{"compound": "α-cristobalite SiO2(101) with 4.9 single silanols per nm²", "system": "reaction O-H* + HfI4 → O-HfI3* + HI (first ligand exchange), 1.63 nm² cell", "method": "HSE06-D3(BJ)//r2SCAN+rVV10", "remark": "not checked against measurements", "pre-reaction adsorption energy, negative when bound [eV]": -1.31, "net reaction energy including product desorption, from separated reactants to separated products [eV]": -0.51, "energy change from the separated reactants to the separated products, at the energetically preferred site found [eV]": -0.90, "product-complex energy relative to the separated reactants (products adsorbed, not yet desorbed) [eV]": -1.05, "ΔE_des of the gaseous product [eV]": 0.54}
{"compound": "H-covered Si(001)-2×1", "system": "reaction PH3(g) + H* → PH2* + H2(g) (exchange with a surface group; the two bonds swap partners) at a surface Si atom, 2.36 nm² cell", "method": "r2SCAN+rVV10", "remark": "not checked against measurements", "pre-reaction adsorption energy, negative when bound [eV]": -0.20, "net reaction energy including product desorption, from separated reactants to separated products [eV]": -0.27, "product-complex energy relative to the separated reactants (products adsorbed, not yet desorbed) [eV]": -0.30, "ΔE_des of the gaseous product [eV]": 0.03}